First-principles data

We ran r²SCAN on La2RhPt3Sn4 intermetallic [P-4m2, #115] and found that its mean Bader atomic volume of lanthanum is 22.8 Å3, its mean Bader atomic volume of rhodium is 21.7 Å3, its mean Bader atomic volume of platinum is 25.9 Å3 and its mean Bader atomic volume of tin is 20.0 Å3.
When SbSCl9 [C2/m] is calculated with r2SCAN+rVV10, the convex hull distance ΔE_hull is 0.0 meV atom⁻¹, the atomization energy per atom is 2.30 eV atom⁻¹, the mass density is 2.51 g/cm^3 and the ΔEf with SOC is -0.690 eV atom⁻¹.
When CrNi9Sn2 [P4/mmm] is calculated with r²SCAN, the number of 5p electrons per tin atom in filled states is 3.0 and the occupied Sn 5p band center relative to the Fermi level is -4.65 eV.
We ran r²SCAN on Zr5Co2Ga intermetallic [I4/mcm, #140] and found that its mean Bader atomic volume of zirconium is 16.8 Å3, its mean Bader atomic volume of cobalt is 20.5 Å3 and its mean Bader atomic volume of gallium is 26.0 Å3.
We ran r²SCAN on Y2Al intermetallic [I4/mmm, #139] and found that its position of the reflectivity dip is 420 nm and its dip reflectivity R_dip is 43 %.
When RbKCdH4 [Cmcm] is calculated with r²SCAN, the r2SCAN gap without SOC is 3.43 eV.
We ran r2SCAN shifted to the HSE06 gap on 2H-silver gallium oxide [P63/mmc, #194] and found that its refractive index for 589 nm light polarised normal to the c axis is 2.35 and its index of refraction along c at a wavelength of 589 nm is 2.23.
We ran r²SCAN on Ti2MoRh intermetallic [P4/mmm, #123] and found that its mean Bader atomic volume of titanium is 9.9 Å3, its mean Bader atomic volume of molybdenum is 20.1 Å3 and its mean Bader atomic volume of rhodium is 20.7 Å3.
When Y3AlGe3 (yttrium aluminum germanide) [Cmcm, #63] is calculated with r²SCAN, the Al-site Vzz is -2.19 ×10²¹ V/m², the EFG asymmetry (Al) is 0.37, the absolute value of the nuclear quadrupole coupling constant of aluminum is 7.78 MHz and the highest-frequency Al NQR line is 2.27 MHz.
We ran r2SCAN+U on Mn2FeAlO6 (manganese iron aluminum oxide) [P1, #1] and found that its C45 is -4.7 GPa, its C46 is -5.0 GPa and its C56 is 5.4 GPa.
When CrYTeO6 [P-31c, #163] is calculated with r2SCAN+U, the number of 5p electrons per tellurium atom in filled states is 1.2, the band center ε_5p − E_VBM of occupied Te states is -6.15 eV, the number of 2p electrons per oxygen atom in filled states is 5.0 and the band center ε_2p − E_VBM of occupied O states is -3.24 eV.
When Hf3TaC4 (hafnium tantalum carbide) [R-3m, #166] is calculated with r²SCAN, the bare plasma frequency ωpl is 4.90 eV, the r.m.s. Fermi speed is 7.48 ×10⁵ m/s, the resistivity–mean free path product (ρλ) is 15.6 ×10⁻¹⁶ Ω m², the smallest intraband plasma frequency is 4.60 eV, the ħω_p (max) is 5.04 eV and the figure of merit ρλ along the optimal transport axis is 14.6 ×10⁻¹⁶ Ω m².